First-principles data

GGA-PBEsol gives BaLaBiH8 (space group C2) a ΔE$_{f}$ of -0.2 eV/atom.
GGA-PBEsol gives Mo$_{2}$NbW (space group Fm-3m) (remark: without LO-TO splitting) a top zone-centre optical mode of 251 cm⁻¹.
HSE predicts that GeSi5C6 (space group P3m1) has a calculated minimum vertical band gap of 4.124 eV.
GGA-PBE predicts that Ta3SnTe6 (space group P63/mcm) (remark: doubtful: it includes the strain energy of another functional's geometry) has a ΔE$_{f}$ of -0.2 eV/atom.